{"formula": "RbCd4Bi3", "sg": "P4/mmm", "xc": "DFT-r2SCAN", "reflectance at 589 nm [%]": 50.59, "refractive index at 589 nm": 4.060, "extinction coefficient at 589 nm": 2.695, "refractive index at 193 nm": 0.555, "extinction coefficient at 193 nm": 1.725}
{"formula": "niobium molybdenum tungsten selenide Nb2MoWSe8", "sg": "Pm", "case": "+1% (001) biaxial strain", "xc": "rev-vdW-DF2", "reflectance at 589 nm [%]": 40.56, "refractive index at 589 nm": 4.334, "extinction coefficient at 589 nm": 0.846, "refractive index at 193 nm": 1.348, "extinction coefficient at 193 nm": 2.183}
{"formula": "sodium mercury fluoride Na2HgF6", "sg": "Fm-3m", "xc": "DFT-PBEsol", "reflectance at 589 nm [%]": 37.10, "refractive index at 589 nm": 1.433, "extinction coefficient at 589 nm": 1.787, "refractive index at 193 nm": 1.476, "extinction coefficient at 193 nm": 0.346}
{"formula": "HfAg", "sg": "P4/nmm", "case": "+2.25% shear strain between [100] and [001]", "xc": "rMS-RPBEl", "reflectance at 589 nm [%]": 55.79, "refractive index at 589 nm": 3.772, "extinction coefficient at 589 nm": 3.370, "refractive index at 193 nm": 1.792, "extinction coefficient at 193 nm": 1.877}